When the (100) facet of Au$_2$Ag [Cmcm] (10.2 Å thick) is calculated with GGA-PBEsol, the N(E) within ~0.2 eV of E$_F$ is 0.281 states/eV per atom.
When Hf2O [Pnnm] is calculated with r²SCAN+D3(BJ), the N(E) within ~0.2 eV of E$_F$ is 0.268 states/eV per atom.
When the (110) facet of MnCo$_4$Ga$_5$ [P4/mmm] (4.0 Å thick) is calculated with HSE, the N(E) within ~0.2 eV of E$_F$ is 0.178 states/eV per atom, the spin polarization near E$_F$ is 45.12 % and the maximum spin magnetic moment on a single atom is 4.314 Bohr magnetons.
We ran vdW-DF on the (010) facet of Nb$_5$Ge [Cmmm] (6.8 Å thick) and found that its N(E) within ~0.2 eV of E$_F$ is 1.139 states/eV per atom.
When the (110) facet of rock-salt scandium monoselenide [Fm$\bar{3}$m] (3.8 Å thick) is calculated with LDA, the N(E) within ~0.2 eV of E$_F$ is 1.080 states/eV per atom.
When the (001) facet of V$_3$Cr$_2$ [I4/mmm] (7.3 Å thick) is calculated with GGA-PBEsol, the N(E) within ~0.2 eV of E$_F$ is 1.160 states/eV per atom.
We ran HISS on the (110) surface of Pt8Ga [I4/mmm] (11.7 Å film) and found that its N(E) within ~0.2 eV of E$_F$ is 0.655 states/eV per atom.
When a (0001) film of Ru4Co (about 11 Å thick ({111} on the underlying cubic axes), with Cu for the outermost Ru) is calculated with HSE, the N(E) within ~0.2 eV of E$_F$ is 0.427 states/eV per atom, the spin polarization near E$_F$ is -24.45 % and the maximum spin magnetic moment on a single atom is 2.247 Bohr magnetons.
We ran BEEF-vdW on the (110) facet of TiNbCN [I4$_1$md] (6.1 Å thick) and found that its N(E) within ~0.2 eV of E$_F$ is 0.477 states/eV per atom.
We ran GGA-PBEsol on the (100) facet of ordered W$_{0.75}$Mo$_{0.25}$ [I4/mmm] (11.1 Å thick) and found that its N(E) within ~0.2 eV of E$_F$ is 0.741 states/eV per atom.
We ran EV93 on the (11-20) surface of Ti2AlC [R3m] (9.1 Å film) and found that its N(E) within ~0.2 eV of E$_F$ is 0.751 states/eV per atom.
We ran GGA-PBEsol on a (010) thin film of Au$_5$Cu (thickness ≈ 8 Å, indexed as {11-20} in the underlying hexagonal cell, Li substituted for the outermost Au) and found that its N(E) within ~0.2 eV of E$_F$ is 0.364 states/eV per atom.